Simulation summary

With r2SCAN+rVV10, we obtain for a single Ga atom on free-standing graphene with a six-atom hole (one ring) (at its adsorption site) a QB(Ga) of 1.07 e, a μ_Ga (Hirshfeld) of 0.07 Bohr magnetons, a total spin moment of the cell of 1 Bohr magnetons and a d_min(Ga–C) of 1.89 Å.
Calculations on an O atom (bonded to 4 In at 2.12 to 2.52 Å) in amorphous ternary oxide containing indium and zinc in a mole ratio of 5 to 1 (defect-free quenched configuration #1) with DFT (r2SCAN) (remark: such values missed their lab check; a learned potential made the glass) yield a ¹⁷O quadrupolar coupling constant C_Q of -1.98 MHz and an EFG asymmetry parameter η of 0.84.
Calculations on the band of the Si-O stretch of OH bonded to Si (mixed with the motion of the slab's own bonds; the higher in wavenumber of 2 such; 2 modes per cell) at the reacting site after the step O-H* + SiMe3(NMe2) → O-SiMe2(NMe2)* + CH4 on SiO2 (amorphous, surface OH: 4.1 nm⁻²) (supercell cross-section 1.5 nm²) with DFT (PBEsol) (remark: not checked against measurements; one small patch, and a learned potential made the glass; the product may have lower forms) yield an IR intensity per cell from the dynamic dipole normal to the surface of 86 km/mol.
Calculations on the band of the symmetric N-H stretch of weakly hydrogen-bonded NH2 bonded to Al (3 modes per cell) at the reacting site before the step N-H* + Hf(NEtMe)4 → N-Hf(NEtMe)3* + HNEtMe on AlN(10-10), with one NH2 on each top Al and one H on each top N (0.9 nm² cell) with DFT (PBEsol) (remark: not checked against measurements; rough, from few k-points) yield a sum of the two in-plane components of the infrared intensity per cell of 610 km/mol.
With DFT (r2SCAN), we obtain for an O atom (bonded to 2 In and 1 Ga; 3.80 Å from the defect) at an O vacancy (charge +2; the missing O was bonded to 3 In and 1 Ga; nearest metals In at 2.2 Å, Ga at 2.3 Å, In at 2.5 Å, In at 2.6 Å and Ga at 3.8 Å) in amorphous ternary oxide containing indium and gallium in a mole ratio of 1 to 1 (remark: such values missed their lab check; a learned potential made the glass; the sign means little, as η is near 1) a ¹⁷O quadrupolar coupling constant C_Q of 6.06 MHz and an EFG asymmetry parameter η of 0.92.
Calculations on the gas-phase reaction HfI4 + cyclo[NHSiH2NHSiH2] → Hf(NHSiH2NHSiH2I)I3 (second reactant: a molecular model of a silazane ring of two Si; surface modeled: silicon nitride) with PW6B95-D3(BJ)//ωB97X-D3(BJ) (remark: not checked against measurements; a structure keeps a stray imaginary mode) yield a singlet TS enthalpy relative to isolated reactants (T = 298 K) of -21.4 kJ/mol.
Calculations on the reaction O-H* + HfCl4 → O-HfCl3* + HCl at a full inhibitor layer of ethanol (bound by EtOH + OH* → C2H5O* + H2O; 5.6 per nm²), less one molecule per cell, on Cu2O(100) with 5.6 bridging OH per nm² (a model of copper's native oxide) (1.43 nm² cell) with r2SCAN+rVV10 yield a Bader charge on the reacting O atom in the transition state of -1.23 e, a Bader charge on the reacting H atom in the transition state of 0.42 e, a Bader charge on the reacting Hf atom in the transition state of 2.45 e and a Bader charge on the reacting Cl atom in the transition state of -0.47 e.
Calculations on an O atom (bonded to 2 In and 1 Ga; 3.49 Å from the defect) at interstitial H (charge -1; as a hydroxyl; nearest metals Ga at 2.4 Å, Ga at 2.5 Å, Ga at 2.5 Å, Ga at 2.7 Å and In at 3.3 Å) in amorphous phase of In-Ga-Zn-O with 1:3:2 cation stoichiometry with HSE06 on r2SCAN geometries (remark: such values missed their lab check; a learned potential made the glass; it may ionize in a larger cell; metals trap two of the electrons, and in HSE06 such forms are almost never as stable as charge +1) yield a ¹⁷O quadrupolar coupling constant C_Q of 2.99 MHz.
With HSE06 on r2SCAN+rVV10 geometries, we obtain for Sc-doped layered hexagonal GaN (50% of cation sites, layers held flat) (εxx = εyy = +2% referred to the wurtzite phase's (0001) plane, one SQS realization, Ga24Sc24N48) (remark: this method missed its lab check) a calculated VBM–CBM gap (counting any defect levels) of 2.50 eV.
With r2SCAN on PBEsol geometries, we obtain for amorphous Os2Al3 (melt-quenched) (remark: a learned potential made the glass) a D(EF) of 0.41 states/(eV atom) and an energy above the I4/mmm crystal of 0.350 eV/atom.
With ωB97M-V/SMD//B3LYP-D4, we obtain for the aqueous cleavage of the Si-N bond of SiF3-NHSiH3 (a cluster model of silicon nitride) by HF2⁻ (no further explicit waters, etchant at 1 mol/L, associative path) (remark: this method missed its lab check; with so few waters the separated reactants lie too high, so the etchant seems too reactive; ωB97M-V's Si-N barriers are far below those from measured etch rates) a Gibbs free energy barrier at 25 °C (largest rise from the reactants or any preceding minimum) of 39.3 kJ/mol and a decadic logarithm of the Eyring–Polanyi rate per bond in s⁻¹ at 25 °C with etchant at 1 mol dm⁻³ of 5.9.
With HSE06 on r2SCAN geometries, we obtain for an H atom (neighbours Zn at 1.70 Å (which has 3 O), In at 2.02 Å (4 O), In at 2.32 Å (5 O); nearest O at 2.72 and 2.92 Å) at an O vacancy holding one H (charge 0; as H on metal; the missing O was bonded to 2 In and 1 Zn; nearest metals Zn at 1.8 Å, In at 2.1 Å, In at 2.3 Å, In at 3.4 Å and Zn at 3.4 Å) in amorphous In-Ga-Zn oxide (In:Ga:Zn = 2:1:3) (remark: not checked against measurements; a learned potential made the glass; it may ionize in a larger cell; this form is never the stable one in HSE06) a Fermi contact term of the ¹H hyperfine interaction of 91 MHz, a smallest-magnitude principal value of the ¹H hyperfine tensor of 87.0 MHz, an A_mid(¹H) (hyperfine principal value of intermediate magnitude) of 88.0 MHz and a largest-magnitude principal value of the ¹H hyperfine tensor of 98.0 MHz.